Task: estimate the r2SCAN+rVV10 result for the Pb(111)/ε-TaN-structured TaN(11−20) interface.
Answer: work of separation 0.820 J/m², work of adhesion (at most twice the metal's surface energy) 0.817 J/m², contact angle 41.0 degrees and spacing 2.60 Å

Q: What does a dielectric-dependent hybrid + SOC give for K0.5Ag0.5NbO3/SrSn0.5Ti0.5O3 on KTa0.5Sb0.5O3(001) (remark: this method failed a lab check: barrier for electrons)?
A: The electron barrier from the first layer into the second is 1.83 eV.

Q: What does r2SCAN with hybrid band edges give for amorphous Ta0.8Zr0.2O2.4 on 4H-SiC (remark: a learned potential made the glass)?
A: The hole barrier is 2.04 eV.

Q: What does r2SCAN+rVV10 with HSE06 band edges give for BeO(10-10) covered by Ca₂GeO₄(100)?
A: The valence offset (film less substrate) is 1.16 eV and the conduction offset (film less substrate) is -2.98 eV.

Q: What does r2SCAN+rVV10 with HSE06 band edges give for Fm-3m Pt(100) on I-4 Hg2GeSe4(001) (remark: this method failed a lab check: a barrier's change between two metals on one substrate)?
A: The electron barrier is 0.226 eV and the hole barrier is 0.894 eV.

Task: estimate the r²SCAN result for Ta3Co on amorphous ZrO2 (remark: a learned potential made the glass; this method failed a lab check: effective work function on HfO₂).
Answer: effective work function 4.01 eV

Q: What does r2SCAN+rVV10 with HSE06 band edges give for cubic GaN(110) covered by GeF₂(011)?
A: The valence offset (film less substrate) is 0.756 eV and the conduction offset (film less substrate) is 2.89 eV.

Task: estimate the r²SCAN result for Ga₃Lu (space group Pm-3m).
Answer: shear modulus 42 GPa and Young's modulus 108 GPa